DFT results

ordered MoS1.25Se0.5Te0.25 (space group Pm), sheet, layer count 1 by HISS (remark: doubtful) => ionisation energy 5.83 eV